Calculations on an O atom (bonded to 1 In, 1 Ga and 1 Zn; 2.67 Å from the defect) at interstitial H (charge -1; as H on metal; nearest metals Zn at 1.7 Å, In at 1.9 Å, Ga at 2.9 Å, In at 3.1 Å and Ga at 3.5 Å) in amorphous InGaZnO4 quenched at 270 K/ps with HSE06 on r²SCAN geometries (remark: such values missed their lab check; a learned potential made the glass; usually not the lowest form at this charge; includes a lasting rearrangement of the glass; the sign means little, as η is near 1) yield an oxygen-17 quadrupolar coupling C_Q of 4.93 MHz.